With ωB97M-V/SMD//B3LYP-D4, we obtain for the second transition state in the aqueous cleavage of the Zn-O bond of Zn(OH)(H2O)2-OGa(OH)2(H2O) (a cluster model of an oxide of In, Ga, Zn or Sn, such as IGZO or ITO) by HF (3 further explicit waters, etchant at 1 mol/L, a path on which the metal first binds the new group; at this point: Zn-O breaks) a Zn-O Wiberg bond order (bond to the leaving group) of 0.03, an intrinsic atomic orbital charge on the central Zn of 1.58 e and an intrinsic atomic orbital charge on the leaving O of -0.91 e. With ωB97M-V/SMD//B3LYP-D4, we obtain for the intermediate in the aqueous cleavage of the Zn-O bond of Zn(OH)(H2O)2-OGa(OH)2(H2O) (a cluster model of an oxide of In, Ga, Zn or Sn, such as IGZO or ITO) by H3PO4 (3 further explicit waters, etchant at 1 mol/L, a path on which the metal first binds the new group; at this point: with the bond whole and a new group other than water on the metal) a Zn-O Wiberg bond order (bond to the leaving group) of 0.13, an intrinsic atomic orbital charge on the central Zn of 1.58 e and an intrinsic atomic orbital charge on the leaving O of -0.95 e.